Computed values

Au3Cu3Ta2Te8 (R3m, No. 160) (temperature: 300) was studied in derived from AMSET without the carriers' screening of phonons (r2SCAN's bands fitted to HSE06's, with spin-orbit coupling), and from the phonons' Boltzmann equation (r2SCAN), where its figure of merit zT at 600 K and optimal electron doping, with κl scaled from its 300 K value equals 0.84.
Within derived from AMSET without the carriers' screening of phonons (r2SCAN's bands fitted to HSE06's, with spin-orbit coupling), and from the phonons' Boltzmann equation (r2SCAN), Ba4Ga12Ge4P6Zn (I-43m, No. 217) (temperature: 600, bands: hse06, carriers: electrons, doping: 19) is found to have a figure of merit zT at 600 K and optimal electron doping, with κl scaled from its 300 K value of 1.17.
Within derived from AMSET without the carriers' screening of phonons (r2SCAN's bands fitted to HSE06's, with spin-orbit coupling), and from the phonons' Boltzmann equation (r2SCAN+rVV10), HfPbSe3 (Pnma, No. 62) (temperature: 300) is found to have a figure of merit zT at 600 K and optimal electron doping, with κl scaled from its 300 K value of 0.87.
Within derived from AMSET without the carriers' screening of phonons (r2SCAN's bands fitted to HSE06's, with spin-orbit coupling), and from the phonons' Boltzmann equation (r2SCAN), BeCdP4Si2 (I-4, No. 82) is found to have a figure of merit zT at 600 K and optimal electron doping, with κl scaled from its 300 K value of 0.23.
Within derived from AMSET without the carriers' screening of phonons (r2SCAN's bands fitted to HSE06's, with spin-orbit coupling), and from the phonons' Boltzmann equation (r2SCAN), Cu4P10Sn (R3m, No. 160) (temperature: 300) is found to have a figure of merit zT at 600 K and optimal electron doping, with κl scaled from its 300 K value of 1.03.
Within derived from AMSET without the carriers' screening of phonons (r2SCAN's bands fitted to HSE06's, with spin-orbit coupling), and from the phonons' Boltzmann equation (r2SCAN), As6Pt4Sr (C2/c, No. 15) is found to have a figure of merit zT at 600 K and optimal electron doping, with κl scaled from its 300 K value of 0.46.
Within derived from AMSET without the carriers' screening of phonons (r2SCAN's bands fitted to HSE06's, with spin-orbit coupling), and from the phonons' Boltzmann equation (r2SCAN), In7NaS14Tl6 (R-3, No. 148) (temperature: 600, bands: hse06, carriers: electrons, doping: 19) is found to have a figure of merit zT at 600 K and optimal electron doping, with κl scaled from its 300 K value of 0.84.
Cu2CdSiTeSe3 (Cm) was studied in derived from AMSET without the carriers' screening of phonons (r2SCAN's bands fitted to HSE06's, with spin-orbit coupling), and from the phonons' Boltzmann equation (r2SCAN), where its figure of merit zT at 600 K and optimal electron doping, with κl scaled from its 300 K value equals 0.24.